formula	space group	case	theory	remark	EA [eV]
KAgC2	P4/mmm	(110) facet, 9.0 Å film	TASK	-	1.47
AcTlSe2	R-3m	(11-20) facet, 9.0 Å film	sX-LDA	-	2.59
ordered Cd0.2Zn0.8S	Imm2	(100) facet, 5.8 Å film	LDA	-	4.12
BiSb3Se4Te2	-	ultrathin sheet	PBEsol+D3(BJ)	-	4.84
HgZnS2	-	(110) film, about 8 Å thick (on the ordered crystal's own axes), with Se for the outermost S	r2SCAN	-	4.17
Hf2Pt3S7Se3	-	ultrathin sheet	PBEsol	doubtful	4.72
LiCl	P63/mmc	(11-20) facet, 10.6 Å film	rMGGAC	-	0.88
ZrF4	P21/c	(001) facet, 15.3 Å film	r2SCAN	-	4.96
Al5P2As2Sb	Cm	(010) surface, 6.0 Å film	PBEsol	-	5.17
GaAl4P2As3	I-4m2	(100) facet, 5.9 Å film	HSE06	-	4.89
Bi4Sb2SeTe8	-	ultrathin sheet	r2SCAN	-	4.42
Cs2PbBr4	C2/m	(100) facet, 12.5 Å film	HISS+SOC	-	2.59